Calculated properties

With optB88-vdW//rev-vdW-DF2, we obtain for the reaction Ru(CH3)Cp(CO)2* → Ru(CH2)Cp(CO)2* + H* on Ru(0001) precovered with 1.9 (Cp) per nm² (A = 1.59 nm²) (remark: the same calculation in rev-vdW-DF2 missed its lab check on clean surfaces' barriers; the clean surface's value is doubtful) a transition-state energy relative to that on the clean surface, both referenced to the gas phase of 0.18 eV.